First-principles data

Q: What does r²SCAN give for Fe$_{2}$RuTa (#216)?
A: The site magnetic moment (max.) is 3.17 μB, the J$_{s}$ is 1.05 T, the absolute spin polarisation at the Fermi level is 3 % and the E(lowest non-FM order) − E(FM) is 110 meV per magnetic atom.

Task: estimate the r²SCAN result for Li$_{2}$MnNi$_{3}$O$_{8}$ (#166).
Answer: site magnetic moment (max.) 2.48 μB, J$_{s}$ 0.26 T, absolute spin polarisation at the Fermi level 64 % and E(lowest non-FM order) − E(FM) -17.6 meV per magnetic atom

Task: estimate the r²SCAN result for Be$_{2}$Ta (#194).
Answer: site magnetic moment (max.) 0.08 μB, J$_{s}$ 0.04 T, absolute spin polarisation at the Fermi level 47 % and E(lowest non-FM order) − E(FM) 1 meV per magnetic atom

Q: What does r²SCAN give for LuMnFeO4 (Imma)?
A: The site magnetic moment (max.) is 3.96 μB, the J$_{s}$ is 0.00 T and the E(lowest non-FM order) − E(FM) is -296 meV per magnetic atom.